When a Zn atom (bonded to 4 O; 3.63 Å from the defect) at an O vacancy holding one H (charge +1; as H on metal; the missing O was bonded to 1 In, 1 Ga and 1 Zn; nearest metals Ga at 1.5 Å, Zn at 2.4 Å, In at 3.3 Å, Zn at 3.4 Å and Zn at 3.4 Å) in reduced-density amorphous InGaZnO4 (ρ = 5.24 g cm⁻³) is calculated with LAK on r²SCAN geometries (remark: such values missed their lab check; a learned potential made the glass), the quadrupole coupling C_Q of ⁶⁷Zn is 39.8 MHz.

We ran LAK on r²SCAN geometries on a Zn atom (bonded to 3 O and 1 H; to 4 O without the defect; 1.69 Å from the defect) at an O vacancy holding two H (charge +2; as one H on metal and a hydroxyl; the missing O was bonded to 1 In and 3 Zn; nearest metals Zn at 1.9 Å, Zn at 2.0 Å, Zn at 2.4 Å, In at 2.6 Å and Ga at 3.1 Å) in amorphous In-Ga-Zn oxide (In:Ga:Zn = 1:1:4) (remark: such values missed their lab check; a learned potential made the glass) and found that its quadrupole coupling C_Q of ⁶⁷Zn is 21.1 MHz.

We ran r²SCAN on a Zn atom (bonded to 4 O; 3.71 Å from the defect) at an O vacancy (charge +2; the missing O was bonded to 2 Ga and 2 Zn; nearest metals Zn at 2.4 Å, Ga at 2.4 Å, Zn at 2.5 Å, Ga at 3.0 Å and Zn at 3.1 Å) in a-InGaZnO (In:Ga:Zn = 1:3:6) (remark: such values missed their lab check; a learned potential made the glass) and found that its quadrupole coupling C_Q of ⁶⁷Zn is -12.3 MHz and its field-gradient asymmetry η is 0.59.

When a Zn atom (bonded to 4 O at 1.88 to 2.14 Å) in a-InGaZnO (In:Ga:Zn = 1:1:2) (quenched, defect-free, sample ID 2) is calculated with HSE06 on r²SCAN geometries (remark: such values missed their lab check; a learned potential made the glass; the sign means little, as η is near 1), the quadrupole coupling C_Q of ⁶⁷Zn is -25.7 MHz.

When a Zn atom (bonded to 4 O; 2.78 Å from the defect) at interstitial H (charge -1; as H on metal; nearest metals Zn at 1.6 Å, Zn at 1.7 Å, Zn at 2.2 Å, Zn at 2.8 Å and Zn at 3.2 Å) in amorphous Ga-Zn-O with Ga:Zn = 1:5 is calculated with LAK on r²SCAN geometries (remark: such values missed their lab check; a learned potential made the glass; usually not the lowest form at this charge; includes a lasting rearrangement of the glass; the sign means little, as η is near 1), the quadrupole coupling C_Q of ⁶⁷Zn is 21.5 MHz.

We ran LAK on r²SCAN geometries on a Zn atom (bonded to 4 O; 2.92 Å from the defect) at interstitial H (charge -1; as H on metal; nearest metals In at 1.8 Å, Zn at 2.3 Å, Zn at 2.7 Å, Zn at 2.9 Å and Zn at 3.0 Å) in amorphous In-Zn-O with In:Zn = 1:1 (remark: such values missed their lab check; a learned potential made the glass; usually not the lowest form at this charge; includes a lasting rearrangement of the glass) and found that its quadrupole coupling C_Q of ⁶⁷Zn is 25.9 MHz.

We ran LAK on r²SCAN geometries on a Zn atom (bonded to 3 O and 1 H; to 4 O without the defect; 2.05 Å from the defect) at an O vacancy holding two H (charge +2; as one H on metal and a hydroxyl; the missing O was bonded to 2 In and 2 Zn; nearest metals In at 2.0 Å, Zn at 2.2 Å, In at 2.4 Å, Zn at 2.7 Å and Zn at 3.1 Å) in a-InGaZnO (In:Ga:Zn = 3:1:1) (remark: such values missed their lab check; a learned potential made the glass) and found that its quadrupole coupling C_Q of ⁶⁷Zn is 36.8 MHz.

When a Zn atom (bonded to 4 O; 3.99 Å from the defect) at an O vacancy (charge +2; the missing O was bonded to 4 Zn; nearest metals Zn at 2.1 Å, Zn at 2.5 Å, Zn at 2.6 Å, Zn at 2.7 Å and Zn at 3.7 Å) in amorphous In-Zn-O with In:Zn = 1:5 is calculated with LAK on r²SCAN geometries (remark: such values missed their lab check; a learned potential made the glass; includes a lasting rearrangement of the glass), the quadrupole coupling C_Q of ⁶⁷Zn is -25.1 MHz.

When a Zn atom (bonded to 5 O at 1.99 to 2.38 Å) in amorphous Ga-Zn oxide (Ga:Zn = 5:1) (defect-free, quenched sample 2) is calculated with r²SCAN with semicore states (remark: such values missed their lab check; a learned potential made the glass; the sign means little, as η is near 1), the quadrupole coupling C_Q of ⁶⁷Zn is 11.7 MHz.

We ran r²SCAN on a Zn atom (bonded to 5 O; 2.59 Å from the defect) at interstitial H (charge +1; as a hydroxyl; nearest metals Zn at 2.5 Å, In at 2.6 Å, Zn at 2.6 Å, Zn at 2.6 Å and Zn at 2.6 Å) in amorphous In-Zn-O with In:Zn = 1:3 (remark: such values missed their lab check; a learned potential made the glass) and found that its quadrupole coupling C_Q of ⁶⁷Zn is 12.0 MHz and its field-gradient asymmetry η is 0.70.

When a Zn atom (bonded to 4 O; 2.54 Å from the defect) at an O vacancy (charge +2; the missing O was bonded to 1 In and 3 Zn; nearest metals Zn at 2.0 Å, In at 2.3 Å, Zn at 2.4 Å, Zn at 2.5 Å and In at 3.6 Å) in a-InGaZnO (In:Ga:Zn = 5:1:6) is calculated with LAK on r²SCAN geometries (remark: such values missed their lab check; a learned potential made the glass), the quadrupole coupling C_Q of ⁶⁷Zn is 28.2 MHz.

We ran LAK on r²SCAN geometries on a Zn atom (bonded to 3 O; to 4 O without the defect; 2.54 Å from the defect) at interstitial H (charge -1; as a hydroxyl; nearest metals Ga at 2.4 Å, Zn at 2.5 Å, Zn at 2.5 Å, Ga at 2.8 Å and In at 3.0 Å) in a-InGaZnO (In:Ga:Zn = 1:4:1) (remark: such values missed their lab check; a learned potential made the glass; it may ionize in a larger cell; metals trap two of the electrons, and in HSE06 such forms are almost never as stable as charge +1) and found that its quadrupole coupling C_Q of ⁶⁷Zn is 14.3 MHz.